O in bcc W at the Σ = 3 symmetric tilt boundary, GB plane (111), rotation axis [1-10], area per solute atom of 0.70 nm² by RPBE (remark: the same calculation in r2SCAN missed its lab check) => segregation energy from an interstitial site in bulk W (negative if bound) (most stable site) -2.97 eV